First-principles data

1. H-terminated Si(100)-(2×1) (one H per dimer atom), etch step (*Si)2(*SiH)Si• + HBr(g) → (*Si)2(*SiH)SiBr + H(g) (the dangling bond taking Br from HBr), 1.18 nm² cell: r2SCAN+rVV10 (remark: this method missed its lab check on barriers; semilocal DFT tends to lower or remove radicals' barriers) energy barrier from the adsorbed reactants to the transition state 0.54 eV, ΔE‡ measured from the separated reactants 0.24 eV, transition-state energy relative to the adsorbed products 0.04 eV, overall reaction barrier, taken as the greatest climb from any state to a later one on the energy profile including desorption 0.54 eV
2. clean p(2×2)-reconstructed Ge(100) surface with asymmetric dimers, band of the rock of CH3 bonded to N (the highest in wavenumber of 4 such; one mode per cell) at the reacting site after the step SiMe3(NMe2) → SiMe3* + NMe2*, 1.3 nm² cell: PBEsol (remark: not checked against measurements; the product may have lower forms; rough, from few k-points) IR band intensity per simulation cell (sum over both field directions parallel to the surface) 18 km/mol
3. the reaction Ru(chd)(CO)3* → Ru(chd)(CO)2* + CO* on Ru(10-11), chd: 1,3-cyclohexadiene: optB88-vdW//rev-vdW-DF2 (remark: the same calculation in rev-vdW-DF2 missed its lab check; no saddle, as the path falls straight to the products) energy barrier of the proposed pathway from the adsorbed reactant 0.10 eV, top of the proposed energy profile, with the gas-phase reactant as the zero of energy -4.07 eV
4. a bilayer of WSiGeN4 (N-Si-N-W-N-Ge-N from the bottom) sliding from AbBcBbA BaAcAaB to AbBcBbA CbBaBbC stacking, sites lettered from the bottom, anions in capitals: r2SCAN+rVV10 lattice const. (fixed to the 1L value) 2.945 Å
5. amorphous phase of In-Ga-Zn-O with 1:1:2 cation stoichiometry, O atom (of a hydroxyl; neighbours Zn at 1.94 Å (which has 4 O), Zn at 2.14 Å (5 O), Zn at 2.16 Å (4 O); H at 0.967 Å; 0.97 Å from the defect) at interstitial H (charge +1; as a hydroxyl; nearest metals Zn at 2.5 Å, Zn at 2.6 Å, Zn at 2.6 Å, Zn at 2.9 Å and Zn at 3.0 Å), 1 eV broadening, energy scale calibrated to ZnO's measured peak: LAK with a full core hole on r2SCAN geometries (remark: such values missed their lab check; a learned potential made the glass; includes a lasting rearrangement of the glass) E_onset (O K-edge, σ = 0.25 Mb) 532.86 eV, center of gravity of the O K-edge absorption from 528 to 548 eV 539.27 eV, O K-edge XANES peak energy (peak 1 of 4) 535.8 eV, position of the 2nd of 4 oxygen K-edge absorption peaks 537.4 eV, O K-edge XANES peak position (peak 3 of 4) 543.5 eV, O K-edge XAS peak position (4th of 4 peaks) 546.2 eV
6. MFM capacitor at V = 0 (film: Pca21 Hf0.5Zr0.5O2 (001), both electrodes: Zr (0001)), 8 cation planes thick, ordered alloy, hcp Zr strained to fit the film, abrupt single-domain model, polarization counted from cubic fluorite, polarized from bottom to top, with one O moved from the film's outermost layer into the electrode at the top interface, one per 79 Å², neutral cell: r2SCAN+rVV10 (remark: not checked against measurements; the electrode is strained by up to 6.6%; an electrode reconstructed) distance of the closest zirconium atom from the vacancy site in the optimised geometry 2.08 Å, distance of the closest oxygen atom from the vacancy site in the optimised geometry 2.19 Å, distance of the closest hafnium atom from the vacancy site in the optimised geometry 1.96 Å, shortest O–Zr separation of the relocated O after relaxation 2.19 Å
7. HfO2:(Sc,P) in the polar Pca2₁ phase, on 9.38% and 9.38% of cation sites respectively, stress-free, one quasi-random Hf26Sc3P3O64 cell, uniform polarization reversal with oxygen crossing the cation planes, through Pbcm: PBEsol (remark: not checked against measurements) energy barrier for polarization reversal 152.1 meV per formula unit, E_reversed − E_initial (dopants fixed in place) 3.2 meV per formula unit, spontaneous polarisation along c, taken as half the switched charge 75.5 μC/cm2
8. (-111) surface of β-ZrF4, ligand transfer F* + Al(C2H5)3 → C2H5* + AlF(C2H5)2, which hands C2H5 to a top Zr atom (originally bonded to 6 F), 1.80 nm² cell: r2SCAN+rVV10 d(C–Zr) of the new bond in the product 2.17 Å
9. Ru interstitial in a-MgAl2O4, charge +3, Fermi level at mid-gap, mean over cells' lowest sites: HSE06 on r2SCAN geometries (remark: not checked against measurements; a learned potential made the glass) E_sol (ref. free Ru atom) -1.49 eV
10. rhombohedral LAO [R-3c, No. 167], vacancy-calcium pair (Vac_O–Ca_La), in its lowest form at each charge: DD-r2SCAN (remark: rough, as the host's stress is far from linear; not checked against measurements) rate of change with pressure of ET − EV for the (+1/0) level -2 meV/GPa, rate of change with pressure of EC − ET for the (+1/0) level -6 meV/GPa
11. non-crystalline La2Si2O7, one N2 molecule, at one cell's lowest site, centred 2.59 Å from the nearest atom of the undisturbed glass, closest contact N to O 2.62 Å: PBE0-D3(BJ) on r2SCAN+rVV10 geometries (remark: not checked against measurements; a learned potential made the glass; a lower site may be missing) E_sol (vs. free gas, < 0 if bound) 0.13 eV
12. vacuum-separated HfO2 (-111) slab containing 6 cation layers and constructed from the monoclinic structure (space group P21/c), with 2 H2O taken up on each face, doped with 1 La for Hf and 1 interstitial H per 44 Å² cell, dopants in the outermost cation layer: r2SCAN on r2SCAN+rVV10 geometries (remark: not checked against measurements) E_sol (from H2O and hexagonal La2O3, releasing m-HfO2) -0.658 eV per La
13. wurtzite-type GaN with indium substituted on 16.7% of the cation sites, (0001) film at -2% biaxial strain, one quasi-random Ga40In8N48 cell, uniform polarization reversal through the layered hexagonal structure: r2SCAN (remark: not checked against measurements) energy barrier for polarization reversal 621.3 meV per formula unit, E_reversed − E_initial (dopants fixed in place) 0.2 meV per formula unit, spontaneous polarisation along c, taken as half the switched charge 136.4 μC/cm2
14. shorted capacitor of monoclinic (P21/c) Hf0.5Zr0.5O2 (001) between RuAl(110) electrodes, 8 cation planes thick, ordered alloy, clamped to the polar phase's lattice, twofold axis a along the polar phase's long axis, CsCl-type RuAl strained to fit the film, abrupt single-domain model: r2SCAN+rVV10 (remark: not checked against measurements) minimum principal strain of the electrode matched to the film (tensile positive) 1.6 %, maximum in-plane principal strain applied to the electrode to match the film (positive for tension) 3.4 %
15. reaction AlH2(Me-amd)* → AlH(Me-amd)* + H* on Co(0001), Me-amd: N,N'-dimethylacetamidinate: harmonic transition-state theory on optB88-vdW//rev-vdW-DF2 (remark: the same calculation in rev-vdW-DF2 missed its lab check on barriers; the barrier may be too low, as DFT didn't follow the whole path) lg(k_fwd/s⁻¹) at 200 °C 12.1, lg(k_fwd/s⁻¹) at 300 °C 12.3, lg(k_fwd/s⁻¹) at 400 °C 12.5, common logarithm of the rate constant of the back reaction in s⁻¹ per site, at 300 °C and unit coverages 3.9, log10 of the reaction probability per incident gas molecule at 300 °C 0.0
16. non-crystalline Y2Si2O7, one H2O molecule: transition-state theory on rev-vdW-DF2 on r2SCAN+rVV10 geometries (remark: not checked against measurements; a learned potential made the glass; for the intact gas, which may also react with the glass; uncertain by an order of magnitude or more; a real film may be far more permeable; in some cells the gas reacts beyond the saddle, or a lower path may be missing, or what the saddle joins is unconfirmed, or the barrier is only a lower bound for its path, or one of the path's saddles is unconfirmed, so the barrier may be too low, or the top is approximate, as no saddle converged) log10 P (P in mol m⁻¹ s⁻¹ Pa⁻¹, dilute gas, 200 °C, median of 5 cells) -31.7, log10 P (P in mol m⁻¹ s⁻¹ Pa⁻¹, dilute gas, 400 °C, median of 5 cells) -27.1, log10 P (P in mol m⁻¹ s⁻¹ Pa⁻¹, dilute gas, 900 °C, median of 5 cells) -22.4
17. niobium nitride [P-6m2, No. 187], vacancy-mediated migration of osmium, on N's site, paired with a vacancy of N: PBEsol on r2SCAN geometries (remark: not checked against measurements; activation energies built on it missed their lab check) migration energy in the (001) plane 3.18 eV, upper bound on the migration barrier for three-dimensional diffusion 4.41 eV, highest saddle-point energy for solute jumps, relative to the most stable solute–vacancy pair 2.19 eV
18. amorphous Ga2O3 (a-Ga2O3), Ga atom (bonded to 4 O; 3.80 Å from the defect) at interstitial H (charge -1; as H on metal; nearest metals Ga at 1.5 Å, Ga at 2.6 Å, Ga at 3.4 Å, Ga at 3.4 Å and Ga at 3.5 Å): r2SCAN (remark: not checked against measurements; a learned potential made the glass; usually not the lowest form at this charge; without the cell's charged background, about 0.2 eV higher per unit of positive charge; with the core hole its sign may differ) initial-state Ga 1s core-level binding energy shift relative to the Ga average in the defect-free film 0.22 eV, initial-state chemical shift of the Ga 1s XPS binding energy from the same atom's defect-free value -0.04 eV
19. alpha-aluminum oxide [R-3c, No. 167], vacancy-gallium pair (Vac_Al–Ga_Al), charge -2, spin 1/2, about C1 symmetry, nucleus: Al with 6 O at 1.83 to 2.00 Å, 2.0 Å from the atom with the most spin: r2SCAN on HSE06 geometries (remark: the isotropic part lacks core polarization) a_iso(²⁷Al) -11.5 MHz, ²⁷Al dipolar hyperfine coupling b (A∥ = a_iso + 2b) 0.71 MHz
20. surface-hydroxylated m-HfO2(-111) (2.3 OH_t and 2.3 OH_br per nm²), O atom (in H3OSi; bonded to H and Si, and to Hf of the surface) of the adsorbed product of the step O-SiH2(NEt2)* + H2O → O-SiH2(OH)* + HNEt2 (earlier: SiH2(NEt2)2 binds at O-H and loses NEt2 as HNEt2), coverage 0.76 per nm²: HSE06 ΔSCF on r2SCAN+rVV10 geometries (remark: its lab check passed, but had no case like this; the product may have lower forms) binding energy Eb of the oxygen 1s level with respect to the vacuum level of the surface without adsorbates (calibrated to one measured line) 537.75 eV, XPS chemical shift of O 1s from the substrate component 2.55 eV
21. β-Si3N4 [P63/m], Ge on Si's site next to Ge on Si's site, charge -1, spin 1/2, about C1 symmetry: DD-PBE0 on HSE06 geometries (remark: this charge is never the stable one) total spin population on the Ge atoms 0.35 electrons, total spin population on the N atoms 0.49 electrons, total spin population on the Si atoms 0.16 electrons
22. atomic Si adsorbed on Si-terminated tetragonal WSi2(112) precovered with 4.8 Cl per nm², 1.24 nm² cell: r2SCAN+rVV10//rev-vdW-DF2 (remark: the same calculation in rev-vdW-DF2 missed its lab check on clean surfaces) reaction energy of formation from gaseous SiH4 and gaseous H2 -0.23 eV, E_ads − E_ads(clean surface), positive if weaker -0.17 eV
23. zinc-blende ZnS [F-43m], Cl on S's site next to a vacancy of S, charge +1, atom: Cl with 4 Zn at 2.50 to 2.85 Å, part of the defect: PBEsol ΔSCF on r2SCAN geometries (remark: such values missed their lab check, which had only other elements) Cl 2p XPS chemical shift vs. Cl on the S site (q = +1) -0.24 eV
24. the aqueous cleavage of the Si-Si bond of SiH2(OH)-SiH3 (a cluster model of silicon) by acid hydrolysis with H3O⁺, 3 further explicit waters, etchant at 1 mol/L, direct path with no adduct: ωB97M-V/C-PCM//B3LYP-D4 (remark: this method missed its lab check; the change with temperature is unreliable; probably too high, as the hydronium must stay beside the bond) decadic logarithm of the Eyring–Polanyi rate per bond in s⁻¹ at 80 °C with etchant at 1 mol dm⁻³ -14.0, decadic logarithm of the Eyring–Polanyi rate per bond in s⁻¹ at 160 °C with etchant at 1 mol dm⁻³ -10.8